Simulation summary

## amorphous SiO$_2$ with 4.1 Si-CH$_3$ groups/nm², C atom (in C11H20O2; bonded to O and 2 C, and to C of the surface) of reacted 2,2,6,6-tetramethyl-3,5-heptanedione (enol) (turned into C12H23O2 (with CH3 from the slab, on Si)), 0.34 nm⁻² coverage
r2SCAN on r2SCAN+rVV10 geometries results
remark: one small patch, and a learned potential made the glass; other products may be lower
atoms-in-molecules (AIM) charge on C in the ground state: 0.49 e
Bader charge on core-ionised C, counting the hole's positive charge: -0.51 e
gain in QTAIM electron population of the adsorbate due to the core hole (exaggerates the charge transfer): 0.58

## single C atom inserted into amorphous Ta$_{36}$Si$_{14}$N$_{50}$, in one cell, at the most stable site, with nearby atoms Si 1.91, Ta 2.09, Ta 2.25, Ta 2.29, Ta 2.30 Å away
DFT-r2SCAN results
remark: a learned potential made the glass
net Bader charge of the carbon atom: -1.99 e
approximate partial volume of C: 9.4 Å^3
maximum atomic displacement in the host (occurring for Si): 1.11 Å

## bare a-InGaZnO$_4$ surface, C atom (bonded to 3 H and Al; one of 2 alike) of intact adsorbed AlMe2Cl, 0.86 nm⁻² coverage
r2SCAN on r2SCAN+rVV10 geometries results
remark: one small patch, and a learned potential made the glass; at best metastable, as a reacted form is lower
atoms-in-molecules (AIM) charge on C in the ground state: -0.66 e
Bader charge on core-ionised C, counting the hole's positive charge: -1.35 e
gain in QTAIM electron population of the adsorbate due to the core hole (exaggerates the charge transfer): 0.11
spread of initial-state C 1s binding-energy shifts over like sites (maximum minus minimum): 0.07 eV

## bare TiN(100) surface, C atom (bonded to 3 H and S) of intact adsorbed MeSO3H, 0.86 nm⁻² coverage
r2SCAN on r2SCAN+rVV10 geometries results
remark: at best metastable, as a reacted form is lower
atoms-in-molecules (AIM) charge on C in the ground state: -0.10 e
Bader charge on core-ionised C, counting the hole's positive charge: -1.23 e
gain in QTAIM electron population of the adsorbate due to the core hole (exaggerates the charge transfer): 0.79

## bare, unpassivated (-111) surface of the monoclinic polymorph of HfO$_2$, C atom (in C2H3O2; bonded to 2 O and C) of reacted acetic acid (split into C2H3O2 (on Hf) and H (on O)), 0.76 nm⁻² coverage
r2SCAN on r2SCAN+rVV10 geometries results
remark: other products may be lower
atoms-in-molecules (AIM) charge on C in the ground state: 1.65 e

## α-Al$_2$O$_3$ (0001) (hydroxylated, bridging OH: 15.3 nm⁻²), C atom (in C3H8AlO2; bonded to H, O and 2 C) of the adsorbed product of the step O-AlMe(OiPr)* + H2O → O-Al(OH)(OiPr)* + CH4 (earlier: AlMe2(OiPr) monomer binds at O-H and loses Me as CH4), 0.73 nm⁻² coverage
r2SCAN on r2SCAN+rVV10 geometries results
remark: the product may have lower forms
atoms-in-molecules (AIM) charge on C in the ground state: 0.65 e
Bader charge on core-ionised C, counting the hole's positive charge: -0.50 e
gain in QTAIM electron population of the adsorbate due to the core hole (exaggerates the charge transfer): 0.09

## Ir(111), with a quarter layer of O in fcc hollows (2×2), C atom (in C6H5CoO; bonded to O and Co, and to 3 Ir of the surface) of reacted CoCp(CO)2 (split into C6H5CoO (on Ir) and CO (on Ir)), coverage 0.98 per nm²
r2SCAN on r2SCAN+rVV10 geometries results
remark: other products may be lower
atoms-in-molecules (AIM) charge on C in the ground state: 0.59 e
Bader charge on core-ionised C, counting the hole's positive charge: -0.14 e
gain in QTAIM electron population of the adsorbate due to the core hole (exaggerates the charge transfer): 1.11

## Mo(110) surface with a 1/2 ML (2×1) oxygen overlayer in threefold sites, C atom (in C3H9Si; bonded to 3 H and Si; one of 3 alike) of reacted SiMe3(OEt) (split into C3H9Si (on O) and C2H5O (on Mo)), 0.89 nm⁻² coverage
r2SCAN on r2SCAN+rVV10 geometries results
remark: other products may be lower
atoms-in-molecules (AIM) charge on C in the ground state: -0.75 e
Bader charge on core-ionised C, counting the hole's positive charge: -1.43 e
gain in QTAIM electron population of the adsorbate due to the core hole (exaggerates the charge transfer): 0.26
spread of initial-state C 1s binding-energy shifts over like sites (maximum minus minimum): 0.09 eV

## bare NiAl(110) surface, C atom (bonded to H, N and 2 C; one of 2 alike) of intact adsorbed SiH3(NiPr2), 1.08 nm⁻² coverage
r2SCAN on r2SCAN+rVV10 geometries results
remark: partly dissociated, with a bond stretched by over 18%
atoms-in-molecules (AIM) charge on C in the ground state: 0.37 e

## β-Si$_3$N$_4$(0001) slab terminated by 6.0 NH$_2$ and 6.0 NH per square nanometer of surface, C atom (in C6H18HfN3; bonded to 2 H, N and C; one of 2 alike) of the adsorbed product of the step N-Hf(NEtMe)3* + NH3 → N-Hf(NH2)(NEtMe)2* + HNEtMe (earlier: Hf(NEtMe)4 binds at N-H and loses NEtMe as HNEtMe), 0.67 nm⁻² coverage
r2SCAN on r2SCAN+rVV10 geometries results
remark: the product may have lower forms
atoms-in-molecules (AIM) charge on C in the ground state: 0.39 e
Bader charge on core-ionised C, counting the hole's positive charge: -0.70 e
gain in QTAIM electron population of the adsorbate due to the core hole (exaggerates the charge transfer): 0.10
spread of initial-state C 1s binding-energy shifts over like sites (maximum minus minimum): 0.20 eV

## Ru(0001)-(2×2) with 0.25 ML of O in hcp sites, C atom (bonded to O and 2 C) of intact adsorbed hexafluoroacetylacetone (enol), 0.99 nm⁻² coverage
r2SCAN on r2SCAN+rVV10 geometries results
atoms-in-molecules (AIM) charge on C in the ground state: 0.58 e
Bader charge on core-ionised C, counting the hole's positive charge: -0.50 e
gain in QTAIM electron population of the adsorbate due to the core hole (exaggerates the charge transfer): 0.80

## clean Si(100)-p(2×2) with buckled dimers, C atom (in C4H10AlO; bonded to H, O and 2 C) of reacted AlMe2(OiPr) (split into C4H10AlO (on Si) and CH3 (on Si)), 0.85 nm⁻² coverage
r2SCAN on r2SCAN+rVV10 geometries results
remark: other products may be lower; less sure, as electrons probably drifted into a level that the hole pulls down
Bader charge on core-ionised C, counting the hole's positive charge: -0.64 e
gain in QTAIM electron population of the adsorbate due to the core hole (exaggerates the charge transfer): 0.28

## bare, unpassivated (-111) surface of the monoclinic polymorph of ZrO$_2$, C atom (in C2H6N; bonded to 3 H and N; 1.3 Å above the adsorbate-free surface's top heavy atom) of the adsorbed product of the step SiMe3(NMe2) → SiMe3* + NMe2*, 0.75 nm⁻² coverage
r2SCAN on r2SCAN+rVV10 geometries results
remark: the product may have lower forms
atoms-in-molecules (AIM) charge on C in the ground state: 0.33 e
Bader charge on core-ionised C, counting the hole's positive charge: -0.78 e
gain in QTAIM electron population of the adsorbate due to the core hole (exaggerates the charge transfer): 0.21

## gaseous propane (C3H8), C atom (bonded to 2 H and 2 C), isolated gas-phase molecule
r2SCAN on r2SCAN+rVV10 geometries results
atoms-in-molecules (AIM) charge on C in the ground state: 0.03 e
Bader charge on core-ionised C, counting the hole's positive charge: -1.10 e

## 4H-SiC (P6$_3$mc, No. 186), pair made of fluorine incorporated on the carbon sublattice and a vacant carbon site, 4H polytype, charge -1, on the C site with 4 Si at 1.89 Å, atom: C with 4 Si at 1.85 to 2.20 Å, 2.8 Å from the defect
DFT-r2SCAN results
QTAIM atomic charge of C in the ground state: -2.56 e
Δq$_{Bader}$(C) relative to the pristine bulk: 0.17 e

## adsorbate-free CoSi$_2$(111) cut to expose an intact Si-Co-Si sandwich layer, C atom (bonded to 2 H, C and S) of intact adsorbed BuSH, 0.91 nm⁻² coverage
r2SCAN on r2SCAN+rVV10 geometries results
atoms-in-molecules (AIM) charge on C in the ground state: -0.10 e
Bader charge on core-ionised C, counting the hole's positive charge: -1.06 e
gain in QTAIM electron population of the adsorbate due to the core hole (exaggerates the charge transfer): 0.56

## bare W(110), C atom (in C2H5O; bonded to 3 H and C) of reacted Si(OEt)4 (split into C6H15O3Si (on W) and C2H5O (on W)), coverage 0.88 per nm²
r2SCAN on r2SCAN+rVV10 geometries results
remark: other products may be lower
atoms-in-molecules (AIM) charge on C in the ground state: -0.01 e
Bader charge on core-ionised C, counting the hole's positive charge: -1.10 e
gain in QTAIM electron population of the adsorbate due to the core hole (exaggerates the charge transfer): 0.48

## gaseous tris(isopropylcyclopentadienyl)lanthanum (La(iPrCp)3), C atom (bonded to H, 2 C and La; C-C 1.41 Å, C-La 2.83 Å; one of 6 alike), isolated gas-phase molecule
r2SCAN on r2SCAN+rVV10 geometries results
atoms-in-molecules (AIM) charge on C in the ground state: -0.17 e
Bader charge on core-ionised C, counting the hole's positive charge: -1.30 e
spread of initial-state C 1s binding-energy shifts over like sites (maximum minus minimum): 0.08 eV

## bare RuAl(110) surface, C atom (in C2H5Zn; bonded to 2 H, C and Zn) of reacted ZnEt2 (split into C2H5Zn (on Ru) and C2H5 (on Ru)), 1.00 nm⁻² coverage
r2SCAN on r2SCAN+rVV10 geometries results
remark: other products may be lower
atoms-in-molecules (AIM) charge on C in the ground state: -0.30 e
Bader charge on core-ionised C, counting the hole's positive charge: -1.11 e
gain in QTAIM electron population of the adsorbate due to the core hole (exaggerates the charge transfer): 0.70

## bare AlN(10-10) surface, C atom (in C2H7Si; bonded to 3 H and Si; one of 2 alike) of reacted SiHMe3 (split into C2H7Si (on Al and N) and CH3 (on Al)), 1.08 nm⁻² coverage
r2SCAN on r2SCAN+rVV10 geometries results
remark: other products may be lower
atoms-in-molecules (AIM) charge on C in the ground state: -0.79 e
Bader charge on core-ionised C, counting the hole's positive charge: -1.46 e
gain in QTAIM electron population of the adsorbate due to the core hole (exaggerates the charge transfer): 0.16

## cubic Pt (Fm-3m, No. 225), C interstitial at the (111) coherent twin boundary
DFT-r2SCAN results
net atomic charge of C from Bader analysis, lowest-energy site in the fault: -0.26 e
d$_{NN}$(C), lowest-energy fault site: 1.918 Å
carbon Bader net charge away from the fault (bulk-like site): -0.25 e
shortest bond length of C in the bulk-like region away from the fault: 1.913 Å
relaxation volume far from the fault: 11.2 Å^3

## GaN(10-10) with one NH$_2$ adsorbed at each top-layer Ga site and one H at each top-layer N site, C atom (in C6H6N; bonded to N and 2 C) of the adsorbed product of the step NH2* + aniline → NHPh* + NH3, 1.01 nm⁻² coverage
r2SCAN on r2SCAN+rVV10 geometries results
remark: the product may have lower forms
atoms-in-molecules (AIM) charge on C in the ground state: 0.34 e
Bader charge on core-ionised C, counting the hole's positive charge: -0.83 e
gain in QTAIM electron population of the adsorbate due to the core hole (exaggerates the charge transfer): 0.17